First-principles data

Formula, Space group, Functional, Ratio of absorption cross-section to particle volume for a small sphere suspended in water at wavelengths of 400 to 700 nm [μm²/μm³], Ratio of absorption cross-section to particle volume for a small sphere suspended in water at wavelengths of 700 to 1350 nm [μm²/μm³]
tetragonal Rh₂TiAl, I4/mmm, r²SCAN, 9.5, 5.2
rhombohedral SrCa₂Ag₉, R3̄m, r²SCAN, 56, 2.1
MgAg2In, P4/mmm, r²SCAN, 9.6, 3.3
tetragonal La₂MgAu₄Ge₃, P4̄m2, r²SCAN, 16, 6.3
trigonal Sr₆PdPt₂, P3̄1m, r²SCAN, 39, 8.0
tetragonal Mg₂In₅, I4/mmm, r²SCAN, 7.0, 2.4
tetragonal Ni₉SnSi₂, P4/mmm, r²SCAN, 19, 2.5
hexagonal MgHfB₄, P6/mmm, r²SCAN, 16, 10
Ni3Bi4, C2/m, r²SCAN, 14, 3.8
BaMg2Si2, I4/mmm, r²SCAN, 10, 3.1
orthorhombic MgGaSnS₄, Imma, r²SCAN, 4.8, 9.4
Y2NiIr3P4, P-4m2, r²SCAN, 16, 8.1